Relaxed structures from a DFT study of a Ge vacancy near the interface of SiO2 on Si0.5Ge0.5(001) strained to Si

They can include metastable forms and reference structures, such as a clean host or a free molecule. Learned potentials proposed many of the starting structures, and made any amorphous part.

A periodic cell (Ge43H6O69Si89), relaxed in r2SCAN:
207
Lattice="10.8886 0 0 0 10.8886 0 0.5626 0.159 30.5215" pbc="T T T"
O 2.872 8.155 0.122
O 8.39 2.651 0.257
Si 4.389 4.149 0.614
Si 1.703 7.08 0.58
Si 3.936 9.317 0.625
Si 1.317 1.214 0.702
Si 9.13 9.102 0.742
Si 7.287 1.528 0.758
Si 9.457 3.767 0.844
Si 7.487 7.345 0.766
Si 2.814 5.397 1.875
Ge 0.143 8.235 1.933
Ge 5.702 2.78 2.016
Si 8.311 5.485 1.989
Ge 5.61 8.237 1.957
Si 2.806 10.863 2.018
Si 8.279 10.816 2.132
Ge 0.122 2.606 2.184
Ge 4.202 6.776 3.331
Ge 4.216 1.382 3.362
Si 1.558 4.061 3.388
Si 6.997 4.136 3.437
Ge 9.729 6.8 3.392
Si 1.478 9.537 3.434
Si 6.864 9.561 3.494
Ge 9.639 1.244 3.579
Si 2.914 2.77 4.823
Si 8.323 2.783 4.84
Ge 0.168 5.382 4.816
Ge 5.602 5.451 4.837
Si 2.844 8.162 4.779
Si 8.293 8.161 4.774
Ge 5.538 0.03 4.901
Ge 0.137 10.765 4.973
Ge 1.52 1.396 6.22
Si 9.522 4.239 6.205
Ge 7.221 6.609 6.241
Ge 1.507 6.793 6.245
Si 4.181 9.482 6.212
Ge 6.98 1.437 6.271
Si 4.246 4.11 6.259
Si 9.573 9.425 6.293
Ge 10.934 2.84 7.637
Si 2.861 5.416 7.645
Ge 5.675 8.094 7.601
Si 8.277 10.856 7.646
Ge 5.781 2.972 7.711
Ge 10.792 7.931 7.709
Si 2.836 10.84 7.661
Ge 4.255 1.439 8.989
Si 1.507 4.088 9.043
Si 1.413 9.425 9.01
Si 6.944 9.51 9.043
Ge 9.615 1.365 9.058
Si 7.329 4.434 9.131
Si 9.245 6.386 9.055
Ge 4.22 6.794 9.053
Si 2.875 2.746 10.426
Ge 10.94 5.368 10.432
Si 8.262 8.081 10.381
Si 2.83 8.194 10.427
Ge 11.011 10.823 10.447
Ge 5.544 10.888 10.425
Si 8.331 2.787 10.502
Ge 5.635 5.433 10.494
Ge 1.559 1.335 11.828
Ge 6.902 1.408 11.85
Si 4.222 4.06 11.845
Ge 1.496 6.768 11.805
Si 9.583 9.437 11.771
Si 4.145 9.573 11.83
Si 9.688 4.035 11.944
Ge 6.967 6.836 11.934
Si 8.209 10.783 13.13
Si 2.889 5.404 13.216
Ge 10.946 8.108 13.198
Ge 5.544 8.27 13.224
Ge 11.092 2.689 13.289
Si 8.333 5.407 13.301
Si 2.854 10.879 13.312
Ge 5.548 2.783 13.364
Ge 9.595 1.207 14.483
Si 1.449 9.429 14.545
Si 1.606 4.064 14.649
Ge 4.234 6.84 14.614
Si 7.005 4.133 14.739
Si 6.905 9.552 14.668
Ge 4.163 1.384 14.817
Ge 9.636 6.774 14.76
Si 8.368 2.633 15.942
Si 10.926 10.699 15.857
Si 2.784 8.156 15.967
Ge 11.128 5.373 16.08
Ge 5.799 5.704 16.108
Si 8.258 8.236 16.073
Si 3.027 2.986 16.22
Ge 5.61 10.886 16.182
O 1.071 0.878 16.55
Si 10.071 3.591 17.219
Si 7.313 1.158 17.419
Si 4.23 4.594 17.361
Si 1.822 6.566 17.395
Si 3.968 9.591 17.354
Si 9.432 9.743 17.372
Si 0.796 1.988 17.701
O 2.291 2.637 17.703
Ge 6.937 7.178 17.763
O 3.061 5.623 17.912
O 8.407 10.92 17.917
H 3.053 10.544 18.041
O 5.019 3.972 18.642
H 9.628 3.985 18.568
O 6.818 2.009 18.721
O 1.107 7.194 18.716
O 9.991 8.95 18.698
Si 5.336 8.549 18.885
O 11.21 1.184 19.024
Si 6.331 3.401 19.387
O 7.553 4.475 19.421
Si 10.637 7.659 19.448
O 9.597 6.404 19.468
Si 8.013 6.028 19.65
O 5.936 9.847 19.722
O 4.768 7.52 20.041
Si 10.934 1.229 20.613
O 5.868 3.102 20.89
O 11.05 8.128 20.94
O 9.346 1.179 20.986
O 0.692 2.602 21.137
O 7.742 6.335 21.237
Si 5.648 10.408 21.221
O 0.714 10.772 21.239
O 4.654 0.789 21.284
O 3.275 2.981 21.508
Si 4.572 7.669 21.648
Si 4.727 2.343 21.739
O 7.05 10.895 21.833
O 1.596 4.971 21.882
Si 10.944 9.436 21.886
Si 1.791 3.351 22.044
O 3.044 7.275 21.997
Si 8.605 0.257 22.108
O 4.946 9.199 22.052
O 9.364 9.715 22.137
O 5.526 6.672 22.482
Si 7.024 6.11 22.679
Si 2.331 6.073 22.812
O 7.002 4.548 23.132
O 5.221 2.522 23.274
O 0.797 9.164 23.287
O 8.744 0.973 23.543
O 1.515 2.828 23.546
O 3.474 5.242 23.604
O 1.338 6.685 23.923
O 7.719 6.957 23.874
Si 6.217 3.501 24.101
H 1.968 3.234 24.292
Si 0.673 8.057 24.454
O 10.026 7.75 24.761
Si 8.101 1.209 24.998
O 7.219 2.566 24.956
Si 3.924 5.119 25.14
O 5.35 4.371 25.156
Si 8.593 7.215 25.211
O 7.199 10.801 25.415
O 2.755 4.2 25.799
O 4.039 6.575 25.818
O 1.376 8.597 25.787
O 9.332 1.431 26.023
O 8.748 5.813 26.026
O 7.96 8.36 26.176
O 5.441 8.831 26.188
Si 6.886 9.552 26.411
H 2.813 10.601 26.363
O 0.78 2.669 26.65
Si 4.553 7.664 26.903
Si 2.147 9.428 26.939
Si 10.176 2.227 27.141
Si 2.057 3.549 27.102
O 9.386 3.607 27.49
Si 8.997 5.186 27.499
O 3.267 8.405 27.556
O 3.155 2.605 27.815
O 5.316 4.164 27.906
O 6.916 10.168 27.916
O 5.434 6.844 27.999
O 1.651 4.755 28.086
O 1.089 9.93 28.06
O 10.215 6.022 28.201
O 5.423 1.47 28.26
O 7.629 5.359 28.338
O 10.371 1.182 28.372
Si 4.596 2.834 28.509
Si 6.042 5.459 28.585
Si 6.182 0.234 28.996
Si 0.613 5.516 29.059
Si 11.022 10.753 29.074
O 9.895 9.751 29.684
O 1.439 6.709 29.774
O 5.107 10.231 29.824
H 7.729 7.297 29.857
O 7.287 0.894 29.967
O 4.414 3.155 30.088
O 10.945 4.452 30.13
H 2.458 2.259 30.216
O 5.761 5.395 30.188
O 0.957 0.307 30.389

A periodic cell (Ge43H6O69Si89), relaxed in r2SCAN:
207
Lattice="10.8886 0 0 0 10.8886 0 0.5626 0.159 30.5215" pbc="T T T"
O 2.86 8.145 0.143
O 8.371 2.647 0.245
Si 4.404 4.13 0.631
Si 1.691 7.068 0.597
Si 3.93 9.314 0.62
Si 1.31 1.257 0.703
Si 7.275 1.53 0.769
Si 9.439 3.763 0.834
Si 7.48 7.351 0.76
Si 9.132 9.105 0.757
Si 2.812 5.374 1.881
Si 8.297 5.482 1.968
Ge 0.134 8.223 1.962
Ge 5.603 8.227 1.959
Si 2.817 10.894 1.979
Ge 5.718 2.788 2.064
Si 8.263 10.819 2.142
Ge 0.086 2.615 2.196
Ge 4.203 6.747 3.326
Ge 4.217 1.379 3.372
Si 1.541 4.059 3.397
Ge 9.7 6.761 3.398
Si 1.504 9.563 3.397
Si 7.023 4.155 3.473
Si 6.856 9.556 3.499
Ge 9.599 1.259 3.594
Si 2.827 8.153 4.745
Si 2.877 2.74 4.819
Ge 0.199 5.416 4.839
Si 8.325 8.186 4.775
Si 8.319 2.782 4.897
Ge 5.581 5.44 4.856
Ge 0.143 10.765 4.932
Ge 5.502 10.88 4.911
Si 4.156 4.128 6.225
Ge 7.018 6.844 6.24
Ge 1.317 7.032 6.25
Si 4.099 9.474 6.235
Ge 1.531 1.332 6.252
Ge 6.98 1.358 6.255
Si 9.691 4.116 6.268
Si 9.767 9.284 6.267
Si 2.76 5.534 7.617
Ge 5.574 8.212 7.634
Si 8.389 10.763 7.628
Ge 0.161 2.747 7.665
Ge 5.579 2.788 7.677
Si 8.51 5.612 7.655
Si 2.66 10.667 7.673
Ge 4.099 1.295 8.986
Si 1.539 4.115 9.04
Si 7.076 4.189 9.019
Ge 10.042 7.212 8.991
Si 6.961 9.552 9.043
Ge 9.642 1.333 9.053
Ge 4.181 6.815 9.051
Si 1.197 9.201 9.085
Si 2.88 2.752 10.423
Si 8.314 2.776 10.442
Ge 5.62 5.429 10.442
Ge 11.054 5.472 10.426
Si 8.354 8.228 10.391
Ge 5.546 10.906 10.423
Si 2.814 8.178 10.469
Ge 11.001 10.81 10.486
Ge 1.566 1.351 11.825
Ge 6.91 1.427 11.846
Si 4.24 4.072 11.84
Si 9.67 4.115 11.833
Ge 7.042 6.828 11.823
Si 4.156 9.582 11.823
Ge 1.567 6.752 11.902
Si 9.567 9.527 11.875
Ge 11.071 2.751 13.215
Ge 10.961 8.128 13.211
Ge 5.598 8.258 13.156
Si 8.194 10.851 13.2
Si 2.945 5.393 13.274
Si 8.35 5.432 13.268
Si 2.871 10.898 13.308
Ge 5.569 2.805 13.362
Ge 9.604 1.296 14.491
Si 1.463 9.46 14.545
Si 1.599 4.062 14.642
Ge 4.297 6.864 14.606
Si 7.029 4.166 14.728
Si 6.895 9.553 14.666
Ge 4.178 1.404 14.811
Ge 9.644 6.79 14.753
Si 10.936 10.748 15.836
Si 2.818 8.18 15.945
Si 8.382 2.69 15.97
Ge 11.138 5.389 16.071
Ge 5.829 5.726 16.111
Si 8.26 8.248 16.066
Si 3.024 2.994 16.213
Ge 5.608 10.895 16.182
O 1.083 0.903 16.56
Si 10.093 3.627 17.25
Si 4.243 4.607 17.339
Si 9.441 9.769 17.343
Si 7.319 1.181 17.409
Si 1.843 6.587 17.365
Si 3.974 9.604 17.364
Si 0.812 2.011 17.713
O 2.312 2.652 17.71
Ge 6.952 7.195 17.77
O 3.08 5.643 17.89
O 8.417 10.943 17.898
H 3.045 10.543 18.054
O 5.028 3.98 18.621
H 9.685 4.027 18.608
O 6.821 2.017 18.721
O 1.123 7.218 18.682
O 10.013 8.974 18.664
Si 5.346 8.559 18.891
O 11.223 1.205 19.033
Si 6.338 3.417 19.375
O 7.563 4.49 19.405
Si 10.655 7.683 19.418
O 9.612 6.43 19.454
Si 8.03 6.042 19.643
O 5.95 9.857 19.725
O 4.781 7.531 20.05
Si 10.943 1.249 20.621
O 5.872 3.128 20.88
O 11.074 8.153 20.908
O 9.354 1.195 20.991
O 0.694 2.624 21.146
O 7.763 6.336 21.233
Si 5.658 10.424 21.221
O 0.723 10.793 21.247
O 4.667 0.807 21.277
O 3.281 2.993 21.501
Si 4.736 2.361 21.73
Si 4.591 7.682 21.657
O 7.058 10.915 21.835
O 1.611 4.986 21.895
Si 10.953 9.447 21.871
Si 1.802 3.365 22.05
O 3.067 7.284 22.014
Si 8.616 0.261 22.105
O 4.957 9.216 22.055
O 9.369 9.716 22.111
O 5.553 6.693 22.491
Si 7.05 6.119 22.678
Si 2.351 6.083 22.827
O 7.019 4.558 23.133
O 5.228 2.542 23.266
O 0.796 9.163 23.273
O 8.766 0.956 23.549
O 1.536 2.835 23.55
O 3.491 5.248 23.618
O 1.354 6.696 23.936
O 7.763 6.964 23.863
Si 6.232 3.508 24.097
H 1.997 3.231 24.296
Si 0.692 8.073 24.457
O 10.052 7.766 24.799
O 7.231 2.561 24.942
Si 8.111 1.203 24.997
O 5.373 4.376 25.163
Si 3.943 5.117 25.154
Si 8.612 7.219 25.216
O 7.203 10.799 25.415
O 2.782 4.186 25.812
O 4.051 6.571 25.836
O 1.418 8.64 25.765
O 9.338 1.431 26.024
O 8.752 5.814 26.027
O 7.959 8.357 26.175
O 5.443 8.833 26.214
Si 6.893 9.553 26.417
H 2.849 10.621 26.421
O 0.788 2.668 26.651
Si 4.557 7.662 26.923
Si 2.164 9.439 26.954
Si 10.182 2.228 27.14
Si 2.062 3.549 27.111
O 9.393 3.608 27.486
Si 8.997 5.186 27.501
O 3.266 8.397 27.573
O 3.146 2.608 27.851
O 5.308 4.155 27.921
O 6.941 10.175 27.919
O 5.434 6.838 28.02
O 1.643 4.765 28.077
O 1.079 9.921 28.059
O 5.411 1.45 28.25
O 10.208 6.027 28.21
O 7.627 5.348 28.337
O 10.373 1.184 28.372
Si 4.598 2.819 28.524
Si 6.042 5.449 28.598
Si 6.176 0.223 28.995
Si 0.606 5.512 29.061
Si 11.031 10.761 29.077
O 9.906 9.769 29.707
O 1.431 6.697 29.79
H 7.728 7.306 29.848
O 5.109 10.191 29.8
O 7.25 0.898 29.989
O 4.456 3.115 30.112
O 10.934 4.437 30.12
H 2.411 2.356 30.243
O 5.769 5.377 30.202
O 0.991 0.331 30.369

A periodic cell (Ge43H6O69Si89), relaxed in r2SCAN:
207
Lattice="10.8886 0 0 0 10.8886 0 0.5626 0.159 30.5215" pbc="T T T"
O 2.872 8.148 0.178
O 8.374 2.654 0.296
Si 1.698 7.079 0.641
Si 4.41 4.145 0.663
Si 3.943 9.308 0.67
Si 1.325 1.233 0.752
Si 7.283 1.527 0.813
Si 7.516 7.338 0.807
Si 9.153 9.102 0.794
Si 9.45 3.757 0.893
Si 2.804 5.381 1.914
Si 8.329 5.486 2.049
Ge 0.153 8.242 2.027
Ge 5.627 8.21 1.99
Ge 5.726 2.8 2.097
Si 2.812 10.868 2.054
Ge 0.092 2.587 2.243
Si 8.285 10.809 2.174
Ge 4.215 1.39 3.404
Si 1.522 4.068 3.432
Ge 4.204 6.753 3.363
Si 7.035 4.149 3.531
Ge 9.734 6.784 3.477
Si 6.885 9.534 3.532
Si 1.494 9.572 3.513
Ge 9.62 1.219 3.652
Si 2.872 2.765 4.838
Si 2.867 8.166 4.803
Si 8.331 8.181 4.845
Si 8.34 2.755 4.924
Ge 0.181 5.386 4.908
Ge 5.566 5.427 4.894
Ge 5.534 10.893 4.902
Ge 0.156 10.8 5.079
Si 4.146 9.524 6.247
Ge 6.969 1.373 6.283
Si 4.175 4.077 6.28
Si 9.677 4.07 6.334
Ge 1.56 6.81 6.29
Ge 7 6.827 6.272
Ge 1.536 1.464 6.356
Si 9.626 9.4 6.399
Ge 5.61 8.247 7.636
Ge 5.549 2.738 7.665
Si 8.292 5.383 7.694
Si 2.893 5.451 7.714
Si 2.806 10.839 7.673
Si 8.325 10.873 7.687
Ge 10.987 7.99 7.844
Ge 0.211 2.923 7.875
Ge 4.144 1.36 9.034
Ge 9.657 1.386 9.094
Si 6.932 4.056 9.056
Ge 4.262 6.851 9.061
Si 1.494 9.482 9.079
Si 6.974 9.551 9.065
Si 1.572 4.388 9.351
Ge 9.655 6.436 9.361
Si 8.291 8.118 10.428
Si 2.892 2.79 10.498
Si 8.281 2.766 10.465
Ge 5.604 5.417 10.482
Si 2.869 8.182 10.459
Ge 11.022 10.835 10.483
Ge 5.551 10.894 10.469
Ge 1.544 6.458 11.475
Si 9.621 4.336 11.571
Ge 1.536 1.387 11.842
Si 9.62 9.429 11.805
Ge 6.946 1.374 11.881
Si 4.278 4.044 11.904
Ge 6.948 6.846 11.903
Si 4.142 9.589 11.852
Ge 11.008 7.913 13.014
Ge 11.033 2.925 13.056
Si 2.92 5.423 13.188
Si 8.316 5.407 13.222
Ge 5.55 8.289 13.216
Si 8.265 10.78 13.171
Si 2.824 10.892 13.307
Ge 5.596 2.745 13.383
Ge 9.633 1.361 14.375
Si 1.426 9.351 14.427
Si 1.585 4.1 14.576
Ge 4.238 6.871 14.602
Si 7.025 4.138 14.716
Ge 9.649 6.743 14.688
Si 6.923 9.547 14.671
Ge 4.162 1.367 14.801
Si 10.911 10.723 15.708
Si 8.381 2.655 15.924
Si 2.764 8.172 15.945
Si 8.265 8.191 16.03
Si 3.004 2.981 16.147
Ge 11.125 5.364 16.056
Ge 5.805 5.708 16.07
Ge 5.604 10.876 16.177
O 1.09 0.767 16.54
Si 10.1 3.563 17.202
Si 4.233 4.574 17.302
Si 9.439 9.733 17.269
Si 7.328 1.152 17.383
Si 1.828 6.551 17.361
Si 3.957 9.587 17.35
Si 0.809 1.924 17.65
O 2.292 2.599 17.629
Ge 6.939 7.166 17.741
O 3.075 5.607 17.867
O 8.424 10.903 17.851
H 3.066 10.545 18.062
O 5.034 3.928 18.567
H 9.698 3.94 18.572
O 10.075 8.964 18.579
O 6.859 1.997 18.701
O 1.134 7.16 18.702
Si 5.341 8.541 18.87
O 11.235 1.184 19.013
Si 6.346 3.394 19.343
O 7.563 4.475 19.38
O 9.593 6.439 19.421
Si 10.658 7.675 19.386
Si 8.02 6.028 19.629
O 5.945 9.844 19.698
O 4.793 7.513 20.039
Si 10.953 1.241 20.602
O 5.871 3.118 20.848
O 11.052 8.159 20.878
O 9.365 1.196 20.985
O 0.711 2.613 21.129
O 7.771 6.309 21.228
Si 5.662 10.415 21.195
O 0.727 10.786 21.236
O 4.67 0.798 21.253
O 3.291 2.987 21.505
Si 4.602 7.671 21.646
Si 4.747 2.351 21.714
O 7.063 10.912 21.803
O 1.619 4.976 21.903
Si 10.949 9.442 21.854
Si 1.809 3.354 22.046
O 3.079 7.269 22.01
O 4.964 9.209 22.034
Si 8.617 0.263 22.094
O 9.368 9.718 22.105
O 5.567 6.691 22.487
Si 7.06 6.109 22.678
Si 2.36 6.075 22.832
O 7.016 4.55 23.14
O 5.251 2.521 23.247
O 0.79 9.147 23.255
O 8.751 0.948 23.546
O 1.534 2.819 23.544
O 3.493 5.239 23.633
O 1.363 6.694 23.937
O 7.773 6.947 23.872
Si 6.233 3.493 24.098
H 1.978 3.223 24.297
Si 0.694 8.071 24.452
O 10.058 7.758 24.809
O 7.236 2.557 24.949
Si 8.121 1.203 25.004
O 5.36 4.341 25.169
Si 3.945 5.109 25.169
Si 8.618 7.214 25.228
O 7.22 10.803 25.451
O 2.773 4.209 25.849
O 4.082 6.567 25.841
O 1.423 8.653 25.753
O 9.36 1.444 26.017
O 8.761 5.816 26.054
O 7.964 8.355 26.186
O 5.45 8.839 26.236
Si 6.901 9.554 26.445
H 2.857 10.621 26.438
O 0.795 2.68 26.693
Si 4.565 7.66 26.935
Si 2.166 9.436 26.956
Si 10.185 2.227 27.158
Si 2.07 3.561 27.153
O 9.387 3.602 27.512
Si 9.002 5.183 27.527
O 3.262 8.385 27.573
O 3.16 2.615 27.879
O 5.321 4.16 27.948
O 5.438 6.843 28.041
O 6.937 10.166 27.955
O 1.659 4.763 28.143
O 1.081 9.914 28.064
O 10.217 6.014 28.242
O 5.426 1.454 28.292
O 10.366 1.169 28.382
O 7.633 5.356 28.365
Si 4.612 2.825 28.555
Si 6.048 5.457 28.625
Si 6.186 0.223 29.036
Si 0.609 5.515 29.112
Si 11.043 10.756 29.091
O 9.935 9.758 29.743
O 1.415 6.714 29.844
H 7.781 7.264 29.898
O 5.115 10.21 29.859
O 7.27 0.892 30.027
O 4.472 3.128 30.143
O 10.937 4.448 30.181
O 5.769 5.395 30.23
H 2.472 2.343 30.33
O 1.018 0.34 30.369

A periodic cell (Ge43H6O69Si89, charge +1, net moment 1 μB), relaxed in r2SCAN:
207
Lattice="10.8886 0 0 0 10.8886 0 0.5626 0.159 30.5215" pbc="T T T"
O 2.874 8.173 0.168
O 8.381 2.676 0.289
Si 4.417 4.159 0.639
Si 1.703 7.099 0.617
Si 3.949 9.333 0.646
Si 1.33 1.254 0.719
Si 7.29 1.545 0.792
Si 7.521 7.358 0.786
Si 9.159 9.119 0.772
Si 9.453 3.788 0.871
Si 2.819 5.404 1.895
Si 8.325 5.508 2.035
Ge 5.636 8.236 1.964
Ge 0.158 8.261 2.004
Si 2.823 10.898 2.027
Ge 5.731 2.817 2.079
Ge 0.114 2.629 2.206
Si 8.296 10.829 2.155
Ge 4.225 6.778 3.335
Ge 4.225 1.411 3.387
Si 1.541 4.093 3.412
Si 7.031 4.171 3.513
Ge 9.739 6.805 3.453
Si 1.505 9.596 3.477
Si 6.888 9.56 3.507
Ge 9.629 1.271 3.603
Si 2.892 2.792 4.828
Si 2.891 8.196 4.767
Si 8.332 8.203 4.822
Ge 5.545 0.026 4.889
Si 8.34 2.777 4.902
Ge 0.191 5.408 4.883
Ge 5.574 5.453 4.886
Ge 0.168 10.854 5.016
Ge 1.587 6.835 6.237
Si 4.162 9.541 6.23
Ge 6.969 1.403 6.272
Ge 1.55 1.479 6.325
Si 4.189 4.103 6.279
Si 9.684 4.093 6.302
Ge 7.01 6.852 6.262
Si 9.618 9.49 6.314
Ge 5.603 8.249 7.638
Ge 5.586 2.785 7.68
Si 8.339 5.417 7.688
Si 2.875 5.464 7.705
Ge 0.159 8.138 7.703
Si 2.84 10.878 7.654
Si 8.316 10.891 7.68
Ge 0.187 2.901 7.833
Ge 4.163 1.393 9.025
Ge 9.659 1.381 9.095
Si 6.986 4.097 9.079
Ge 4.252 6.844 9.059
Si 1.521 9.535 9.055
Si 6.967 9.561 9.057
Ge 9.735 6.692 9.151
Si 1.529 4.35 9.294
Si 8.311 8.139 10.431
Si 2.832 8.163 10.435
Si 2.867 2.787 10.501
Si 8.3 2.754 10.485
Ge 5.604 5.419 10.483
Ge 11.027 10.836 10.487
Ge 5.53 10.885 10.475
Ge 1.447 6.484 11.497
Si 9.63 4.11 11.845
Si 9.612 9.453 11.82
Ge 1.552 1.353 11.863
Ge 6.921 1.375 11.885
Si 4.259 4.047 11.89
Ge 6.988 6.813 11.89
Si 4.132 9.543 11.854
Ge 10.971 7.931 13.061
Ge 11.058 2.767 13.219
Si 2.864 5.378 13.184
Ge 5.56 8.241 13.202
Si 8.229 10.773 13.182
Si 8.317 5.395 13.285
Si 2.837 10.854 13.321
Ge 5.571 2.75 13.394
Ge 9.59 1.265 14.473
Si 1.429 9.336 14.462
Si 1.586 4.064 14.632
Ge 4.216 6.839 14.584
Ge 9.643 6.736 14.738
Si 6.904 9.517 14.675
Ge 4.159 1.35 14.815
Si 7.003 4.12 14.752
Si 10.908 10.663 15.78
Si 8.365 2.64 15.968
Si 2.769 8.138 15.953
Ge 11.118 5.344 16.092
Ge 5.779 5.696 16.088
Si 8.253 8.189 16.058
Si 3.019 2.959 16.192
Ge 5.601 10.854 16.186
O 1.086 0.77 16.533
Si 10.095 3.542 17.237
Si 4.226 4.563 17.345
Si 9.428 9.71 17.334
Si 7.311 1.133 17.418
Si 1.82 6.54 17.39
Si 3.953 9.566 17.353
Si 0.807 1.902 17.671
O 2.294 2.572 17.66
Ge 6.93 7.148 17.758
O 3.058 5.588 17.897
O 8.413 10.892 17.881
H 3.045 10.523 18.043
O 5.034 3.931 18.605
H 9.7 3.922 18.607
O 10.024 8.936 18.65
O 6.825 1.972 18.728
O 1.119 7.171 18.712
Si 5.332 8.531 18.885
O 11.227 1.139 19.015
Si 6.34 3.376 19.378
O 7.566 4.448 19.389
O 9.593 6.4 19.437
Si 10.645 7.648 19.431
Si 8.019 5.999 19.646
O 5.931 9.836 19.703
O 4.773 7.5 20.038
Si 10.957 1.207 20.61
O 5.872 3.107 20.881
O 11.044 8.121 20.921
O 9.368 1.164 20.984
O 0.72 2.583 21.119
O 7.756 6.299 21.231
Si 5.66 10.398 21.21
O 0.735 10.752 21.238
O 4.676 0.785 21.275
O 3.291 2.97 21.519
Si 4.582 7.655 21.65
Si 4.745 2.336 21.744
O 7.071 10.876 21.808
O 1.61 4.955 21.898
Si 10.957 9.42 21.885
Si 1.803 3.334 22.048
O 3.058 7.255 22.004
O 4.955 9.189 22.037
Si 8.62 0.246 22.108
O 9.381 9.706 22.145
O 5.546 6.666 22.478
Si 7.041 6.097 22.683
Si 2.347 6.056 22.829
O 7.012 4.54 23.143
O 5.249 2.507 23.274
O 0.816 9.136 23.278
O 8.744 0.965 23.541
O 1.516 2.803 23.545
O 3.491 5.23 23.624
O 1.355 6.67 23.941
O 7.741 6.95 23.871
Si 6.232 3.49 24.113
H 1.954 3.212 24.298
Si 0.688 8.046 24.46
O 10.041 7.744 24.772
Si 8.127 1.211 25.006
O 7.239 2.563 24.97
O 5.36 4.349 25.174
Si 3.946 5.118 25.16
Si 8.605 7.211 25.215
O 7.232 10.805 25.446
O 2.771 4.224 25.843
O 4.086 6.579 25.825
O 1.39 8.603 25.788
O 9.371 1.448 26.015
O 8.752 5.81 26.036
O 7.969 8.353 26.184
O 5.456 8.85 26.228
Si 6.911 9.556 26.436
H 2.836 10.599 26.376
O 0.802 2.692 26.692
Si 4.571 7.67 26.921
Si 2.162 9.426 26.943
Si 2.078 3.571 27.145
Si 10.192 2.238 27.152
O 9.392 3.61 27.511
Si 9.009 5.192 27.51
O 3.272 8.395 27.568
O 3.173 2.624 27.864
O 5.338 4.171 27.94
O 6.952 10.171 27.947
O 5.445 6.854 28.029
O 1.677 4.77 28.146
O 1.105 9.934 28.068
O 10.231 6.032 28.205
O 5.442 1.469 28.277
O 10.374 1.184 28.382
O 7.649 5.375 28.365
Si 4.624 2.837 28.537
Si 6.062 5.472 28.609
Si 6.2 0.236 29.015
Si 0.616 5.539 29.085
Si 11.05 10.768 29.08
O 9.939 9.764 29.723
O 1.419 6.738 29.825
O 5.123 10.229 29.841
H 7.789 7.279 29.878
O 7.278 0.905 30.016
O 4.476 3.139 30.129
O 10.928 4.488 30.162
O 5.781 5.41 30.219
H 2.467 2.343 30.271
O 1.001 0.344 30.382
